Simulation summary

When RaSr₇Cu₁₆Si₈Se₃₂ (space group I222) is calculated with r2SCANh, the theoretical E_g is 1.98 eV.